formula  symmetry  case  method  remark  result
β-silicon nitride  #176  Sc dopant on a Si site, net charge -1 e  PBEsol (partly with r2SCAN force constants) + T-matrix  not checked against measurements; the defect's scattering is probably a little low; a weak resonance can come from the cell's size; this method makes the pure crystal's conductivity far too high  phonon-scattering resonance frequency f_res 4.6 THz
AlH(N(CH3)3)* decomposition to AlH* and N(CH3)3* over Co(0001)  -  -  optB88-vdW//rev-vdW-DF2  the same calculation in rev-vdW-DF2 missed its lab check  activation energy from the adsorbed reactant 0.74 eV